- Ti3As [P42/n], (100) surface, ending in Ti over As and Ti: r2SCAN γ$_{surf}$ 1.98 J/m²
- VCr2Ga [Ama2], (010) surface, ending in half a plane of Ga over VCr: r2SCAN γ$_{surf}$ 2.12 J/m²